Calculated properties

amorphous indium gallium zinc oxide with an atomic ratio of In:Ga:Zn = 1:2:1, Ga atom (neighbours O at 1.80, 1.88, 1.89 and 1.92 Å; nearest metal Ga at 3.04 Å), quenched sample no. 5, free of defects | LAK ΔSCF on r2SCAN geometries (remark: not checked against measurements; a learned potential made the glass) | core-level Ga 2p binding-energy shift (relative to its element's mean in the defect-free film): 0.54 eV
amorphous gallium-zinc oxide (5:1 Ga:Zn), Ga atom (neighbours O at 1.82, 1.90 and 1.93 Å; H at 1.54 Å; nearest metal Zn at 3.05 Å; 1.54 Å from the defect) at an O vacancy with one H 2.8 Å away (charge -1; as H on metal; the missing O was bonded to 3 Ga; the metals nearest to the vacant site are Ga at 1.5 Å, Ga at 1.6 Å, Ga at 2.3 Å, Ga at 2.9 Å and Ga at 3.1 Å) | r2SCAN ΔSCF (remark: not checked against measurements; a learned potential made the glass; metals trap two of the electrons; without the cell's charged background, about 0.2 eV higher per unit of positive charge) | core-level Ga 2p binding-energy shift (relative to its element's mean in the defect-free film): -0.69 eV
amorphous indium gallium zinc oxide with an atomic ratio of In:Ga:Zn = 1:4:1, Ga atom (with a share of the trapped electrons; neighbours O at 1.85, 1.86 and 1.89 Å; nearest metal In at 2.53 Å; 3.61 Å from the defect) at interstitial H (charge -1; as a hydroxyl; nearest metals Ga at 2.5 Å, Ga at 2.7 Å, In at 2.7 Å, In at 2.7 Å and Zn at 2.8 Å) | LAK ΔSCF on r2SCAN geometries (remark: not checked against measurements; a learned potential made the glass; metals trap two of the electrons, and in HSE06 such forms are almost never as stable as charge +1; includes a lasting rearrangement of the glass; without the cell's charged background, about 0.2 eV higher per unit of positive charge) | core-level Ga 2p binding-energy shift (relative to its element's mean in the defect-free film): -0.34 eV
SiO₂/Al₀.₂₅Ga₀.₇₅N system (polar Al₀.₂₅Ga₀.₇₅N orientations), Ga atom (bonded to 1 H at 1.88 Å and 4 N at 1.97 to 2.02 Å; bonded to the added H; 3.9 Å into the Al0.25Ga0.75N from the interface at the N face (000-1) of Al0.25Ga0.75N) at interstitial H (charge -1; 4.5 Å into the Al0.25Ga0.75N from the interface at the N face (000-1) of Al0.25Ga0.75N) in a stack | HSE06 ΔSCF (remark: atoms' shifts narrowly missed their lab check; one small model of the interface) | core-level Ga 2p binding-energy shift (relative to the mean line inside the Al0.25Ga0.75N without the defect): -0.58 eV
amorphous gallium-zinc oxide (2:1 Ga:Zn), Ga atom (with a share of the trapped electrons; neighbours O at 1.86, 1.87 and 2.05 Å; nearest metal Zn at 2.40 Å; 2.12 Å from the defect) at an O vacancy with one H 2.5 Å away (charge -1; as H on metal; the missing O was bonded to 2 Ga and 2 Zn; the metals nearest to the vacant site are Zn at 1.6 Å, Ga at 2.1 Å, Ga at 2.2 Å, Zn at 2.4 Å and Ga at 3.6 Å) | LAK ΔSCF on r2SCAN geometries (remark: not checked against measurements; a learned potential made the glass; metals trap two of the electrons; without the cell's charged background, about 0.2 eV higher per unit of positive charge) | core-level Ga 2p binding-energy shift (relative to its element's mean in the defect-free film): -0.97 eV
amorphous Al₂O₃/amorphous InGa₃Zn₂O₈ heterostructure, Ga atom (bonded to 3 O at 2.00 to 2.21 Å; 1.8 Å from the defect's centre; 0.9 Å into the amorphous Al2O3 from the interface) at an O vacancy (charge 0; 1.9 Å into the amorphous Al2O3 from the interface) in a stack | r2SCAN ΔSCF on HSE06 geometries (remark: atoms' shifts narrowly missed their lab check; one small model of the interface) | core-level Ga 2p binding-energy shift (relative to the same atom without the defect): -0.86 eV
amorphous gallium-zinc oxide (1:5 Ga:Zn), Ga atom (neighbours O at 1.81, 1.83 and 1.86 Å; H at 1.64 Å; nearest metal Zn at 2.88 Å; 1.64 Å from the defect) at an O vacancy holding two H (charge +2; as one H on metal and a hydroxyl; the missing O was bonded to 1 Ga and 3 Zn; nearest metals Ga at 1.7 Å, Zn at 2.1 Å, Zn at 2.1 Å, Zn at 2.3 Å and Zn at 3.4 Å) | r2SCAN ΔSCF (remark: not checked against measurements; a learned potential made the glass; without the cell's charged background, about 0.2 eV higher per unit of positive charge) | core-level Ga 2p binding-energy shift (relative to its element's mean in the defect-free film): 0.13 eV
amorphous indium gallium zinc oxide with an atomic ratio of In:Ga:Zn = 3:2:1, Ga atom (neighbours O at 1.79, 1.80, 1.83 and 1.95 Å; nearest metal In at 3.02 Å; 2.36 Å from the defect) at interstitial H (charge +1; as a hydroxyl; nearest metals Ga at 2.4 Å, In at 2.5 Å, In at 2.8 Å, In at 2.9 Å and In at 3.0 Å) | r2SCAN ΔSCF (remark: not checked against measurements; a learned potential made the glass; without the cell's charged background, about 0.2 eV higher per unit of positive charge) | core-level Ga 2p binding-energy shift (relative to its element's mean in the defect-free film): 0.26 eV